Computed values

- ScHfSnC [P-6m2]: r2SCAN meta-GGA N(E_F) including spin-orbit coupling 0.29 per eV per atom
- Fr2LaAgBr6 [Fm-3m]: r²SCAN+rVV10 average QTAIM atomic volume of Fr 46.1 Å3, average QTAIM atomic volume of Ag 19.2 Å3, average QTAIM atomic volume of La 21.1 Å3, average QTAIM atomic volume of Br 40.1 Å3
- Ba2SnF8 [C2/m]: r2SCAN meta-GGA hole mass parallel to the c-axis 1.0 m_e
- FePuF5 [C2/c]: r²SCAN+U theoretical minimum direct energy gap 1.24 eV, theoretical electronic band gap E_g with SOC included 1.05 eV